Calculated properties

r2SCAN meta-GGA predicts that bulk Ge (Fd-3m) containing Al_Ge defects at a site fraction of 0.463% (2.0×10²⁰ cm⁻³) (periodic dopants in charge state q = 0, undoped lattice parameters from r2SCAN, w/o SOC, CB edge taken as Ec(L)) (remark: not checked against measurements) has a Fermi level depth below the valence band maximum (undoped host, rigid-band approximation, same hole concentration) of 0.153 eV and a rigid-band DOS at EF of the host at the same p-type carrier concentration of 2.1e+21 per eV per cm³.

LAK on r²SCAN geometries predicts that bulk GaAs (F-43m) in which 3.12% of the gallium sites are occupied by cadmium (impurity density 6.9×10²⁰ cm⁻³) (neutral dopants arranged periodically, fixed undoped r2SCAN cell, without spin-orbit interaction) (remark: not checked against measurements) has a depth of the Fermi level below the VBM (pristine host, same hole density, compensating jellium) of 0.221 eV.